First-principles data

rev-vdW-DF2//r2SCAN+rVV10 predicts that the reaction Mg* + NbF5(g) → [1 Nb in Mg's place, with 3 F adsorbed]* + MgF2(g) at a top Mg atom (originally bonded to 5 O) on bare MgO(100) (1.41 nm² cell) (remark: not checked against measurements) has a reaction energy of the conversion of 0.20 eV. HSE06-D3(BJ)//r2SCAN+rVV10 gives the reaction Hf* + 2 Ga(CH3)3(g) → [2 Ga in Hf's place, with 2 CH3 adsorbed]* + Hf(CH3)4(g) at a top Hf atom (originally bonded to 5 O) on bare a-HfO2 (lateral cell area of 1.19 nm²) (remark: not checked against measurements; one patch of a glass that a learned potential made; the new atom lies far from the old one's site) a reaction energy of the conversion of 1.75 eV. rev-vdW-DF2//r2SCAN+rVV10 predicts that the reaction Ti* + 2 BF3(g) → [2 B in Ti's place, with 2 F adsorbed]* + TiF4(g) at a top Ti atom (originally bonded to 5 O) on bare rutile TiO2(110) (1.15 nm² cell) (remark: not checked against measurements; sensitive to the slab's thickness; the new atom lies far from the old one's site) has a reaction energy of the conversion of -1.29 eV. r2SCAN+rVV10 gives the reaction Zn* + AlCl3(g) → [1 Al in Zn's place, with 1 Cl adsorbed]* + ZnCl2(g) at a top Zn atom (originally bonded to 3 O) on clean w-ZnO(10-10) (lateral cell area of 1.34 nm²) (remark: not checked against measurements) a reaction energy of the conversion of -2.39 eV. r2SCAN+rVV10 gives the reaction In* + SnCl4(g) → [1 Sn in In's place, with 1 Cl adsorbed]* + InCl3(g) at a top In atom (originally bonded to 5 O) on adsorbate-free In2O3(111) (bixbyite) (lateral cell area of 1.78 nm²) (remark: not checked against measurements) a reaction energy of the conversion of -1.06 eV. HSE06-D3(BJ)//r2SCAN+rVV10 predicts that the reaction Al* + TiCl4(g) → [1 Ti in Al's place, with 1 Cl adsorbed]* + AlCl3(g) at a top Al atom (originally bonded to 3 O) on bare a-Al2O3 (lateral cell area of 1.11 nm²) (remark: not checked against measurements; one patch of a glass that a learned potential made) has a reaction energy of the conversion of -0.69 eV.